Computed values

Calculations on a neutral Mn atom interacting with a neutral I atom in vacuum (lowest electronic state obtained, classical binary collision, repulsive part of the potential only, energy in the centre-of-mass frame) with scalar-relativistic LDA (remark: not checked against measurements) yield an elastic momentum-transfer cross section Q_m at 100 eV of 4.52 Å², an elastic momentum-transfer cross section Q_m at 300 eV of 2.82 Å², an elastic momentum-transfer cross section Q_m at 1000 eV of 1.49 Å² and an elastic momentum-transfer cross section Q_m at 3000 eV of 0.785 Å².

With r²SCAN+rVV10 on rescaled PBEsol geometries, we obtain for the (2-1-10) surface plane of ruthenium [P6_3/mmc, hexagonal] (unreconstructed stepped surface, (10-10) terraces with closely spaced top two planes, PBEsol minimum-energy edge termination with 7-fold coordinated Ru as its least coordinated atom) (remark: not checked against measurements; run without spin, though a magnetic state lies lower) a vacuum work function of 4.48 eV. In the lab, Ru (hcp, P63/mmc) shows a work function of 4.68 eV (polycrystal).

With LDA on PBEsol geometries, we obtain for randomly distributed substitutional Si on Hf sites in hafnium nitride [Fm-3m, cubic] (defect-to-lattice-site ratio 5.8:100, corresponding to 12% of the hafnium positions) a DOS at E_F of 0.30 states/(eV atom).

Calculations on CH2CH adsorbed on Al/Sc-terminated Al3Sc(111) precovered with 13.8 N per nm² (1.16 nm² cell) with RPBE//rev-vdW-DF2 (remark: the same calculation in rev-vdW-DF2 missed its lab check on clean surfaces; the surface itself rearranges; the layer rearranges into a higher form than its reference, and a lower one may exist; the layer has a lower arrangement that the search missed; the layer is metastable) yield a formation energy ΔE_f with respect to gaseous CH4 and H2 of 2.11 eV and a coverage-induced change in adsorption energy from the clean surface (positive if weaker) of -0.68 eV.

Calculations on F_i in amorphous InGaZnO4 (at a site where it rests at charge -1 as a fluoride ion, with F bonded to Zn at 2.08 Å, In at 2.20 Å, Zn at 2.39 Å, Zn at 2.50 Å, Fermi level at the conduction band minimum, against ½F2) with hybrid DFT (HSE06) (remark: a learned potential made the glass; not checked against measurements; one site in one model) yield a defect formation energy E^f[X^q] for q = -1 of -3.13 eV.

Calculations on beryllium-doped HfO2 in the polar Pca2_1 phase, Be on 3.12% of cation sites with compensating V_O on 1.56% of O sites ((001)-oriented film, ε = +2% (biaxial), one Hf31BeO63 special quasirandom structure, monodomain, x1 along the long cell axis, x3 along P referenced to fluorite) with DFT (r2SCAN) (remark: not checked against measurements) yield an elastic modulus C44 of 84 GPa, an elastic modulus C55 of 50 GPa and an elastic modulus C66 of 97 GPa.

With B2GP-PLYP-D3(BJ)//ωB97X-D3(BJ), we obtain for the gas-phase dissociative electron attachment e⁻ + 1-C4F8 → CF3CF2CFCF⁻ + F (parent molecule: octafluoro-1-butene) (remark: not checked against measurements) a thermodynamic threshold energy at 0 K of 2.46 eV.

Calculations on Al_C in tantalum carbide [Fm-3m, cubic] (chemical potentials bounded by the elemental phases or spontaneous vacancy formation, competing compounds not considered) with RPBE on r²SCAN geometries (remark: not checked against measurements) yield a defect formation energy of dissolved Al, Ta-rich chemical potentials, bulk Al reference of 5.15 eV and a defect formation energy of dissolved Al, C-rich chemical potentials, bulk Al reference of 5.57 eV.

With r²SCAN+rVV10, we obtain for an inhibitor layer of trimethoxy(propyl)silane (bound by Si(nPr)(OMe)3 + H* → SiC5H13O2* + CH4O) on hydroxylated monoclinic ZrO2(-111), with 4.5 bridging OH per nm² (1.33 nm² cell, 0.8 molecules per nm²) (remark: sensitive to the site) a fraction of surface area covered by the molecules' vdW spheres of 0.33, a diameter of the widest gap between adsorbed molecules of 6.7 Å and an average height of each molecule's highest atom above the surface of 4.1 Å.

Calculations on an adatom of Ag on free-standing monolayer 1T-SnS2 with rev-vdW-DF2 (remark: depends on the cell's size; a carrier spreads over the cell; not checked against measurements) yield a zero-charge defect formation energy, bulk fcc silver reservoir of 1.03 eV.

With DFT (r2SCAN), we obtain for Pd_Ga in gallium nitride (μ_tot(q = +1) = 2 μB, μ_tot(q = 0) = 3 μB) (remark: the carrier changes its orbital on the way; such barriers missed their lab check, and real ones can be far lower) a classical barrier for electron capture at charge state +1 (configuration-coordinate diagram) of 1.31 eV, a non-radiative electron-capture barrier by Marcus theory, starting from charge state +1 of 1.99 eV and a Marcus barrier for hole capture in charge state 0 of 0.01 eV.

With DFT (PBEsol), we obtain for a vacancy of Ti in α-Ti [P63/mmc] (remark: this method missed its lab check) a lowest eigenvalue of the elastic dipole tensor (positive for lattice expansion) of -6.5 eV, an intermediate eigenvalue of the elastic dipole tensor (positive for lattice expansion) of -4.5 eV and a highest principal component of the elastic dipole tensor, P_max (positive for expansion of the host) of -4.5 eV.